First-principles data

| Crystal | Space group | Case | Method | Result |
|---|---|---|---|---|
| NiV2S4 | P-1 | Cd substituting for V, 1 in 10 | DFT (PBEsol) | density of states within about 0.4 eV of the Fermi level 0.683 states/eV per atom |
| Sr2Rh5Sb4 (strontium rhodium antimonide) | Fmmm | bismuth substituting for antimony (BiSb), 1/12 substitution | DFT (PBEsol) | density of states within about 0.4 eV of the Fermi level 0.542 states/eV per atom |
| rock-salt YP | Fm-3m | Te substituting for P, 1 in 16 | hybrid DFT (HSE06) | density of states within about 0.4 eV of the Fermi level 0.097 states/eV per atom |
| SrRhGa3 intermetallic | I4mm | neutral rhodium vacancy (VRh), 25-atom supercell | HISS | density of states within about 0.4 eV of the Fermi level 0.401 states/eV per atom |
| Ba3Mg2Al7 intermetallic | R-3m | silicon substituting for aluminum (SiAl) (6-fold site), 1/28 substitution | r2SCAN+SOC | density of states within about 0.4 eV of the Fermi level 0.423 states/eV per atom |
| Ru3NiAl6 intermetallic | Amm2 | - | DFT (PBEsol) | density of states within about 0.4 eV of the Fermi level 0.339 states/eV per atom |
| IrPtSi4 (iridium platinum silicide) | Fddd | aluminum substituting for silicon (AlSi), 1/16 substitution | BEEF-vdW | density of states within about 0.4 eV of the Fermi level 0.246 states/eV per atom |
| Hf2FeIr intermetallic | Fm-3m | - | DFT (r2SCAN) | density of states within about 0.4 eV of the Fermi level 0.423 states/eV per atom; spin polarisation near the Fermi level 44.30 %; largest spin moment on one atom 1.724 μB |
| ordered AlAs0.5Sb0.5 | R-3m | neutral aluminum vacancy (VAl), 28-atom supercell | GAM | density of states within about 0.4 eV of the Fermi level 0.376 states/eV per atom |
| SrCaIr2Si2 (strontium calcium iridium silicide) | P4mm | - | MS2 | density of states within about 0.4 eV of the Fermi level 0.463 states/eV per atom |
| CrAl7 | Fm-3m | - | AM05 | density of states within about 0.4 eV of the Fermi level 0.509 states/eV per atom; spin polarisation near the Fermi level -2.10 %; largest spin moment on one atom 2.872 μB |
| W4MoC5 | P-6m2 | O substituting for C (site 1 of 3), 5% O | DFT (PBEsol) | density of states within about 0.4 eV of the Fermi level 0.133 states/eV per atom |